Computed values

LiInO2 (lithium indate) in I41/amd by PET-OMat-S (machine-learned potential) -> volume 11.4 Å³ per atom